At the r²SCAN+rVV10 level, a (13-41)-oriented Na3SbTeSe3 surface in No. 160 shows a surface energy of 0.34 J/m². As measured, SiO2 (phase not stated) has a mean surface energy of 0.3 J/m². According to r2SCAN, a (110)-oriented SiO2 surface in No. 122 has a surface energy of 1.61 J/m². According to r²SCAN+D4, a (0001)-oriented Sb4As2Te3 surface in No. 166 has a surface energy of 0.17 J/m². According to r2SCAN, the (001) surface of Co3NiIr5Pt in Pm has a surface energy of 1.76 J/m². At the r²SCAN+rVV10 level, a (111)-oriented PH4Br surface in No. 129 shows a surface energy of 0.26 J/m². At the r²SCAN+rVV10 level, a (001)-oriented MoCsO3F surface in No. 100 shows a surface energy of 0.41 J/m². At the r2SCAN level, a (20-21)-oriented MoN surface in No. 156 shows a surface energy of 2.25 J/m². At the r2SCAN level, a (211)-oriented Fe3MnV4 surface in No. 229 shows a surface energy of 2.62 J/m².